Calculated properties

[HSE] Zn on S's site in free-standing monolayer 2H-MoS2 (remark: a lower bound, as the guest's own compounds aren't counted; not checked against measurements): formation energy when neutral (Mo-rich, with Zn from hcp Zn) = 1.84 eV, formation energy when neutral (S-rich, with Zn from hcp Zn) = 3.30 eV
[r2SCAN-D4//ωB97X-D3(BJ)] the reactant complex of the gas-phase protolysis SnCl4 + CH3C(O)OH → Sn(CH3C(O)O)Cl3 + HCl, singlet (remark: not checked against measurements): enthalpy at 298 K relative to the separated reactants = -41.8 kJ/mol
[r2SCAN+rVV10] organosilicate glass (SiCOH) with 25% of its bridges as Si-CH2-Si (Si32C16O48H32 model), reaction Si-C + H2S → Si-SH + H-C of one molecule with one Si-C bond, one site picked for a low-lying TS, d(Si–C) = 1.85 Å, attacked Si bound to 2 O + 2 C, leaving C to 2 H + 2 Si, ∠Si–C–X = 106°, 111°, 114° (remark: the glass is a bond-switching model): zero-point correction to the energy of the molecule beside the bond before it reacts (relative to the free gas and the empty glass) = 0.06 eV, zero-point correction to the transition-state energy (relative to the free gas and the empty glass) = 0.01 eV, zero-point correction to the reaction energy (from the free gas and the empty glass) = 0.15 eV
[PBEsol on HSE06 geometries] 4H-SiC in P63mc, Mg on Si's site next to P on Si's site, 4H polytype, charge +1, spin 1, on the quasi-cubic site of Si and the quasi-cubic site of Si, about C1 symmetry, nucleus: Si with 4 C at 1.85 to 1.89 Å, 3.77 Å from the atom with the most spin: net spin on the atom (in its Voronoi cell) = 0.005 electrons
[RPBE//r2SCAN+rVV10] otherwise H-covered diamond(111), reaction H(g) + SiH3* → SiH2* + H2(g) (abstraction by a radical) at a surface C atom, a neighbouring C bears H, 0.88 nm² cell (remark: r2SCAN+rVV10 missed its lab check on barriers): activation barrier (from the adsorbed state) = 0.00 eV, transition-state energy (relative to the separated reactants) = 0.09 eV, reverse barrier (from the adsorbed products) = 0.97 eV, overall barrier (largest rise from any state to a later one, desorption included) = 0.09 eV
[PBEsol on HSE06 geometries] monoclinic hafnia in P2_1/c, complex formed by Cu in an interstitial position and substitutional Si on the Hf site (Cu_{i}–Si_{Hf}), charge 0, spin 1/2, about C1 symmetry, nucleus: Cu with 5 O at 2.02 to 2.23 Å, 1 Si at 2.16 Å and 2 Hf at 2.71 to 2.81 Å, part of the defect and with the most spin (remark: transition-metal guests' couplings missed their lab check; the orbital term is left out, and may be large): axial ⁶³Cu hyperfine coupling b (A∥ = a + 2b) = 137 MHz
[r2SCAN on r2SCAN+rVV10 geometries] clean (111) surface of copper, C atom (in C11H10Co2O5; bonded to H, C and 2 Co) of the adsorbed product of the step CCTBA → CO* + C11H10Co2O5* (CCTBA dissociates at its Co-C bond), surface coverage 1.14 nm⁻² (remark: the product may have lower forms): Bader charge of C (ground state) = -0.31 e, Bader charge of C (with the core hole, counting its charge) = -1.26 e, adsorbate's gain of Bader electrons with the core hole (which overstates the charge transfer) = 0.88
[r²SCAN] tantalum arsenide in I4_1md, free-standing (001) slab, 0.59 nm thick,, 4 atomic planes, different top and bottom terminations (top: Ta), ordered array of 8.4 O adatoms per nm² on the upper surface: density of states at the Fermi level (per atom of the conductor) = 0.316 states/(eV atom)